First-principles data

gaseous Mo(NHSi(NH2)3)(N(CH3)2)3 by PBE0-D3(BJ)//ωB97X-D3(BJ) (remark: a ground state's spin is unsure) -> relative energy of the triplet state (singlet taken as zero) 1.4 kJ mol⁻¹